Computed values

Crystal	Space group	System	Theory	Remark	Result
TiN	Fm-3m	B trapped at a vacancy of N, B next to 6 Ti, including the vacancy's formation, B taken from α-rhombohedral B, removed N referred to the pure element	r²SCAN	not checked against measurements	solution energy without ZPE correction 2.57 eV
VN	P-6m2	Ru migration by the vacancy mechanism, on N's site, paired with a vacancy of N	RPBE on r²SCAN geometries	the same calculation in r2SCAN missed its lab check; an upper bound; a lower path may be missing	activation energy of diffusion at a fixed vacancy concentration 1.97 eV
Ta(CH3)/Al3Ta(110) (Al-terminated)	-	-	rev-vdW-DF2	-	shortest Ta-Ta bond length at the adsorbate/surface interface 2.61 angstrom; d(Ta_ads–Al_surf), shortest 2.73 angstrom; internal Ta-C bond length of the adsorbate 2.16 angstrom; r_max(C–H), adsorbate-internal bonds 1.11 angstrom
free-standing (001) slab of monoclinic (P21/c) HfO2 with 6 cation layers	-	with 2 × (O replaced by NH) on each face per 26 Å² cell	HSE06 on r²SCAN+rVV10 geometries	not checked against measurements; sensitive to the arrangement of H; the k-mesh can miss a band edge	ionization energy averaged over both surfaces 6.04 eV; electron affinity referenced to the mean vacuum level of the two surfaces 1.58 eV; calculated band gap Eg (counting any surface states) 4.45 eV
baddeleyite (zirconium dioxide)	-	C_O-C_O complex, in its lowest form at each charge	r²SCAN	not checked against measurements	(+/2+) level relative to the valence band maximum 2.75 eV; d(ET − EV)/dp, +2/+1 level -2 meV/GPa; pressure coefficient of the (+2/+1) transition level relative to the conduction band, as depth below the CBM 3 meV/GPa
the gas-phase dissociative ionization e⁻ + RuMeCl3 → RuCl3⁺ + CH3 + 2 e⁻	-	-	r²SCAN-D4//ωB97X-D3(BJ)	not checked against measurements; a ground state's spin is unsure	thermochemical threshold Eth(0 K) 11.18 eV
gas-phase reaction HN(CH3)2 + Si(OH)(OSiH3)3 → H2O + Si(OSiH3)3(N(CH3)2)	-	second reactant: a molecular model of a lone silanol; surface modeled: silica	r²SCAN-D4//ωB97X-D3(BJ)	not checked against measurements	H(TS) − ΣH(isolated starting reactants) at 298 K for step 1 of 2 on the singlet path 87.3 kJ mol⁻¹
the gas-phase ion-pair formation e⁻ + GeHCl → GeH⁺ + Cl⁻ + e⁻	-	-	PBE0-D3(BJ)//ωB97X-D3(BJ)	not checked against measurements	thermochemical threshold Eth(0 K) 8.36 eV